Simulation summary

YRuRh2C (No. 123), neutral yttrium vacancy (V_{Y}), 30-atom cell by GGA-PBEsol (remark: doubtful: the average over energy may be far from the value at the Fermi level itself, and can even change the other way) → density of states within about 0.4 eV of the Fermi level 0.679 states/eV per atom
MgRuNi2C (No. 123), iron atom occupying a ruthenium lattice site (Fe_{Ru}), 1 in 6 by GGA-PBEsol (remark: doubtful: the average over energy may be far from the value at the Fermi level itself, and can even change the other way) → density of states within about 0.4 eV of the Fermi level 0.537 states/eV per atom
hexagonal Laves phase Be2W, neutral tungsten vacancy (V_{W}), 36-atom cell by r²SCAN → density of states within about 0.4 eV of the Fermi level 0.229 states/eV per atom
Pd7Cu2 (C2/m) by optB86b-vdW → density of states within about 0.4 eV of the Fermi level 1.301 states/eV per atom
cubic perovskite BaNbO3 by optB88-vdW (remark: doubtful) → density of states within about 0.4 eV of the Fermi level 0.295 states/eV per atom
Sc3In5 (No. 65) by r2SCAN+SOC → density of states within about 0.4 eV of the Fermi level 0.571 states/eV per atom
CoPdGe4 (No. 166), iridium atom occupying a cobalt lattice site (Ir_{Co}), 1 in 4 by GGA-PBEsol → density of states within about 0.4 eV of the Fermi level 0.375 states/eV per atom
ZrNb2Fe9 (No. 166), neutral iron antisite on the niobium site (Fe_{Nb}), 36-atom cell by r²SCAN → density of states within about 0.4 eV of the Fermi level 0.691 states/eV per atom, spin polarisation near the Fermi level -12.14 %, net spin moment of the cell 56.33 μB, largest spin moment on one atom 3.036 μB